| crystal | symmetry | system | theory | remark | net magnetic moment [μB per atom] | measured |
|---|---|---|---|---|---|---|
| Mn3SSe2 | C2/m | +4.5% biaxial strain in the (010) plane | PBE | - | 0.00 | - |
| AgCuO4 | Imma | -2% uniaxial strain along [010] | PBE | - | 0.00 | - |
| Cs2CuF6 | Fm-3m | -3% uniaxial strain along [111], other dimensions held | PBE | - | 0.11 | - |
| Ni | Fm-3m | - | LDA | - | 0.57 | saturation moment per atom 0.62 μB (0 K) |
| BiFe2SbO6 | Cm | +2% biaxial strain in the (100) plane | LDA | - | 0.99 | - |
| Mn4CoVO8 | P-1 | - | r2SCAN | - | 0.57 | - |
| IrCo | P63/mmc | - | PBE | not the ground state | 0.86 | - |
| Fe2Ru3Ni3 | Pmmm | -2.4% uniaxial strain along [010] | PBE | - | 0.79 | - |
| NbVSe2Te2 | P-6m2 | at 3 GPa | r2SCAN | - | 0.32 | - |
| ZrV3N4 | Cmmm | - | revPBE | not the ground state; doubtful | 0.20 | - |
| MgEu | Pm-3m | - | r2SCAN | - | 3.62 | - |
| Co2Pd | I4/mcm | - | vdW-DF-C09 | - | 1.33 | - |